r2SCAN+rVV10 gives RuO4/Mo(110), clean surface (coverage 0.89 per nm², intact) (remark: partly dissociated, with a bond stretched by over 18%; at best metastable, as a reacted form is lower in r2SCAN+rVV10) a shortest O(adsorbate)-Mo(surface) bond length of 2.07 Å and a largest change in Ru-O bond length on adsorption of 0.395 Å.